First-principles data

Al substituting for Si at the coincidence interface of C54 TiSi2(001) with Si-terminated 3C-SiC(111) (one solute atom per 0.59 nm², matched at 3:7 surface cells, rotated by 10.7°, SiC strained by 1.6% and 1%, with a the shortest axis and c the longest) was studied in DFT-r2SCAN (remark: this method missed its lab check; an idealized interface, with no sites tried inside the SiC), where its Δ(2γ_int) per solute atom in the Rice-Wang model, solute on the TiSi₂ fracture surface (negative = embrittling) equals 0.31 eV and its change in ideal work of separation per unit area on solute segregation, solute remaining on the TiSi₂ surface equals 0.08 J/m2.
A C-for-O substitution neighboring an interstitial F atom in alpha-quartz SiO₂ (P3₂21, #154) (charge +1, C1 symmetry, atom: the defect's F, with 1 C as neighbours) was studied in DFT-r2SCAN, where its on-site IFC along the stiffest principal axis (rest of the lattice fixed) equals 53.2 eV/Å², its on-site force constant along the intermediate principal axis (all other atoms fixed) equals 5.90 eV/Å² and its on-site force constant along the softest direction (all other atoms fixed) equals 2.37 eV/Å².
Within DFT-r2SCAN, AlN (wurtzite), Zr content 18.8% of cation sites, compensating cation vacancies 6.25% of cation sites (stress-free, one quasi-random Al36Zr9N48 cell) (remark: the same calculation in r2SCAN+rVV10 missed its lab check) is found to have a high-frequency relative permittivity ε_∞ perpendicular to c of 4.95 and an electronic dielectric constant along [0001] of 5.17.
the TS of the silylation SiH₂Cl₂(g) + SiHCl₃(g) → SiHCl₂SiCl₃(g) + H₂(g) (singlet path) was studied in ωB97X-D3(BJ), where its Si-H distance (shorter breaking bond) equals 1.69 Å, its Si-H Mayer bond order (shorter breaking bond) equals 0.43, its Si-H distance (longer breaking bond) equals 1.96 Å, its Si-H Mayer bond order (longer breaking bond) equals 0.19, its interatomic distance of the nascent Si-Si bond equals 2.56 Å and its Mayer bond index of the incipient Si–Si bond equals 0.63.
Within r²SCAN+rVV10, atomic F adsorbed on TiN(111), with a full layer of O in the places of the next N (coverage 1.08 per nm²) (remark: not checked against measurements; an idealized termination; a bond of the surface opens) is found to have an electronic adsorption energy ΔE_ads, exothermic negative of -5.09 eV and a ΔE_ads relative to ½ F₂(g) of -4.23 eV.
Within DFT (LDA), wurtzite Al₀.₇₅Sc₀.₂₅N with 16.7% Y on the cation sublattice ((0001) film at +3% biaxial strain, one quasi-random Al28Sc12Y8N48 cell, uniform polarization reversal through the layered hexagonal structure) (remark: the same calculation in r2SCAN+rVV10 missed its lab check; real films switch at far lower fields) is found to have an E_c,int from the path's maximum slope, forward direction of 8.3 MV/cm and a backward intrinsic coercive field (maximum-slope estimate from the switching path) of 8.2 MV/cm.
F on O's site in amorphous In-Ga oxide (In:Ga = 1:5) (mean over sites) was studied in HSE06 (relaxed in HSE06) (remark: a learned potential made the glass; not checked against measurements; some of its traps are shallow in r2SCAN, and may ionise in a larger cell), where its (+1/-1) level's depth below the conduction band minimum equals -0.35 eV.
a wurtzite-type GaN(0001) capacitor with Ti-terminated TiC(111) electrodes at zero bias (8 cation planes thick, rock-salt TiC strained to fit the film, abrupt single-domain model) was studied in PBEsol with a finer k-mesh on r²SCAN+rVV10 geometries (remark: the same calculation in HSE06 missed its lab check; a band edge is near the Fermi level in r2SCAN+rVV10, so carriers may spill into the film; in GaN, electron barriers came out too high and hole barriers too low), where its φ_Bn at the interface where P points from the electrode into the film equals -0.09 eV, its electron SBH at the interface on the head side of the polarization vector equals 0.69 eV, its hole barrier height for polarization directed away from the interface equals 2.00 eV and its Schottky barrier for holes Φ_Bp (P toward the contact) equals 1.21 eV.
a free-standing (110) film of 8 cation layers cut from monoclinic (P21/c) HfO2 (with 2 × (O replaced by 2 F) on each face per 38 Å² cell) was studied in LDA on r²SCAN+rVV10 geometries (remark: not checked against measurements), where its surface energy per unit area (mean of both faces, relative to the crystal and free HF and H2O at 0 K) equals -0.2 J/m2, its energy above the monoclinic bulk (space group P21/c), with HF and H₂O referenced to the free molecules at 0 K equals -73.3 meV per cation, its oxygen-to-fluorine substitution energy of the bare film per O replaced by 2 F (reactant HF, byproduct H₂O, negative if favorable) equals -2.325 eV and its absolute electrostatic potential energy difference between the vacuum regions on either side of the slab equals 0.00 eV.
Within r²SCAN+rVV10//rev-vdW-DF2, NiCl₂ on δ-Ni₂Si(100), Ni-terminated, in the b < a < c axis setting (remark: the same calculation in rev-vdW-DF2 missed its lab check) is found to have an adsorbate binding energy (negative = attractive) of -3.69 eV and a formation energy relative to Ni(s), HCl(g) and H₂(g) of -2.62 eV.
Al₀.₇₅Sc₀.₂₅N (wurtzite), Zr content 6.25% of cation sites, compensating cation vacancies 2.08% of cation sites ((0001) film at 0% biaxial strain, one quasi-random Al32Sc12Zr3N48 cell) was studied in DFT-r2SCAN (remark: the same calculation in r2SCAN+rVV10 missed its lab check), where its high-frequency relative permittivity ε_∞ perpendicular to c equals 5.02 and its electronic dielectric constant along [0001] equals 5.30.
the polar Pca2₁ phase of HfO₂ with 12.5 cat.% Sc and compensating vacancies on 3.12% of O sites ((111) film at +2% biaxial strain, one quasi-random Hf28Sc4O62 cell) was studied in r²SCAN+rVV10 (remark: not checked against measurements), where its ε_r^S (static, mean) equals 23.3, its ε_zz^S (static, z along the film normal) equals 22.1, its ε_∞ (mean) equals 4.65, its ε_a at fixed strain (static, long axis) equals 20.4, its static dielectric tensor component ε_22 at constant strain equals 23.4 and its clamped static relative permittivity along the polar axis c equals 26.2.